First-principles data

At the r2SCAN+rVV10 level, VS2 (R3, rhombohedral) (remark: the magnetic order is undecided) shows a net spin moment of 0.02 Bohr magnetons per atom. At the r²SCAN level, Fe2TcIn (I4/mmm, tetragonal) shows a density ρ of 8.97 g/cm³, an energy above the convex hull of competing phases of 65 meV atom⁻¹, an atomisation energy per atom of 4.47 eV atom⁻¹ and a DOS(EF) of 0.57 per eV per atom. According to r²SCAN, Nb8O(311) (Fmmm, orthorhombic) has a specific surface energy of 2.48 J/m². According to r2SCAN+rVV10, HfSeS (F-43m, cubic) has a cell volume per atom of 24.1 Å^3/atom. According to r²SCAN, CaPr2Y2Pt2Bi (I-42m, tetragonal) has a cell volume per atom of 27.7 Å^3/atom. According to r2SCAN+rVV10, ReI3 (Pmmn, orthorhombic) has a compression modulus of 18 GPa. At the r²SCAN level, Ba7Cl2F12 (P-6, hexagonal) shows a G-modulus of 25 GPa and a modulus of elasticity in tension of 65 GPa. At the r2SCAN+rVV10 level, NdCuTe2 (P21/c, monoclinic) shows a G-modulus of 29 GPa and a modulus of elasticity in tension of 74 GPa.